* cubic ILi: revPBE highest Γ-point phonon frequency including LO-TO splitting 259 cm-1, LO phonon frequency at Γ 259 cm-1